bare Pd(111), surface Pd atom (bonded to 9 Pd, and to F of the adsorbate; level with the adsorbate-free surface's top heavy atom; one of 6 alike) beside reacted XeF2 (split into Xe (on Pd) and 2 × F (on Pd)), coverage 0.95 per nm² by r2SCAN ΔSCF on r2SCAN+rVV10 geometries (remark: its lab check passed, but had no case like this; other products may be lower) → binding energy of the Pd 3d5/2 photoemission line (zero at the Fermi level, calibrated using one measured line) 334.81 eV, Pd 3d5/2 CLS relative to the substrate component -0.28 eV, Pd 3d5/2 core-level shift excluding final-state screening, relative to the same line of the substrate -0.25 eV, core-hole screening contribution to the Pd 3d5/2 BE shift relative to the substrate signal -0.03 eV